zinc-blende GaP (space group F-43m), N on P's site, neutral, 1e20 defects/cm³ by HSE06 (partly with r2SCAN force constants) + T-matrix and Boltzmann transport (remark: the same calculation in r2SCAN missed its lab check) → phononic thermal conductivity k$_{ph}$ at 200 K 128 W/m-K, phononic thermal conductivity k$_{ph}$ at 400 K 62.8 W/m-K, phononic thermal conductivity k$_{ph}$ at 600 K 40.5 W/m-K
the aqueous conversion of [ZrCl(H2O)7]³⁺ (dodecahedral, singlet) to [ZrCl(H2O)7]³⁺ (square antiprismatic, singlet) by ωB97M-V/SMD//B3LYP-D4 with 12 explicit outer waters and a learned potential's vibrations (remark: not checked against measurements; unsure by about 10 kJ/mol) → standard Gibbs free energy change at 25 °C 27.0 kJ mol⁻¹
single NH$_{3}$ molecule on freestanding graphene with a pore formed by removing one six-carbon ring and capping each of the 6 edge atoms with one H by rev-vdW-DF2 on r2SCAN+rVV10 geometries (remark: r2SCAN+rVV10 missed its lab check on the few such cases measured; partly strain, at r2SCAN+rVV10's lattice constant) → energy of the penetration transition state with respect to the free gas 1.75 eV, penetration barrier relative to the physisorption minimum 2.11 eV
AlCl₃ on clean Si(100)-p(2×2) with buckled dimers, adsorbed as the whole molecule, 0.85 per square nanometre by rev-vdW-DF2//r2SCAN+rVV10 (remark: the same calculation in r2SCAN+rVV10 missed its lab check; counts from the monomer, though the vapour can be largely dimers) → adsorption energy (negative if bound) -2.06 eV
gaseous TiCl2I, name: dichloroiodotitanium by binary-encounter-Bethe (BEB) theory on Hartree-Fock orbitals with an ωB97M-V threshold (remark: not checked against measurements; its ionization threshold is unsure; Hartree-Fock's electronic state may differ from DFT's) → total ionization cross section at an incident electron energy of 10 eV 0.207 Å², total ionization cross section at an incident electron energy of 12 eV 0.903 Å², total ionization cross section at an incident electron energy of 15 eV 2.92 Å², total ionization cross section at an incident electron energy of 20 eV 6.64 Å², total ionization cross section at an incident electron energy of 30 eV 10.9 Å², total ionization cross section at an incident electron energy of 50 eV 13.9 Å²
reaction Co(tmeda)Cl* → CoCl* + tmeda* on Co/Si-terminated CoSi(100), tmeda: tetramethylethylenediamine by rev-vdW-DF2 (remark: the barrier may be far too high, as the path may not begin at the reactant's lowest pose; DFT didn't follow the whole path) → d$_{TS}$(Co-N), breaking bond 3.05 Å, rigid-slab imaginary frequency at the first-order saddle point, given as a positive number 18 1/cm, net Bader charge of the adsorbate at the transition state -0.57 e, ZPE correction to E$_{a}$,fwd -0.07 eV
4H-SiC (space group P6$_{3}$mc, no. 186), (Sc$_\text{Si}$–H$_\text{i}$) defect complex, 4H polytype, charge 0, Cs symmetry, local vibrational mode: the 3rd highest of 4, a bend or wag of H across its bond to C by RPBE at r2SCAN's lattice (remark: may lie within the host's longitudinal optical band) → ν$_{harm}$ 957 1/cm
gaseous ZnEt2(NH3)⁺, doublet, cation of: amminediethylzinc by ωB97X-D3(BJ) → stockholder (Hirshfeld) charge on Zn 0.54 e, least positive Hirshfeld charge on one ethyl ligand -0.07 e, most positive Hirshfeld charge on one ethyl ligand 0.18 e, net charge on the ammine ligand from Hirshfeld population analysis 0.35 e, Hirshfeld N$_{α}$ − N$_{β}$ for the Zn atom 0.12, lowest Hirshfeld spin population on one ethyl ligand 0.14
orthorhombic Ta$_{3}$N$_{5}$, Ru$_\text{Ta}$ defect, site 8f (6 × N, mean bond length 2.09 Å) by DD-RSH-CAM (remark: a further charge may be stable) → most positive stable charge state 3 e, lowest stable charge state q -2 e
polar orthorhombic (Pca21) HfO2 with Ca on 3.12% of the cation sites and compensating vacancies on 1.56% of the O sites, stress-free, one quasi-random Hf31CaO63 cell, uniform polarization reversal with the polar and spacer layers swapping roles by DFT (r2SCAN) (remark: not checked against measurements; another path to the same state is lower) → ferroelectric switching energy barrier 74.5 meV per formula unit
fluorinated wurtzite ZnO(0001), with 5.6 bridging F per nm², band of the symmetric Zn-F stretch of F bonded to three Zn (mixed with the motion of the slab's own bonds; 6 modes per cell), lateral cell size 1.1 nm² by r2SCAN+rVV10 (remark: such values missed their lab check in r2SCAN+rVV10; the slab has an unscreened polarization field; less sure, as it couples to atoms that were held) → intensity-weighted average harmonic wavenumber 365 1/cm
gaseous BH3(NH3), name: amminetrihydridoboron by ωB97X-D3(BJ) → zero-point vibrational energy 1.909 eV, lowest harmonic wavenumber ν̃_min 262 1/cm, highest harmonic frequency 3605 1/cm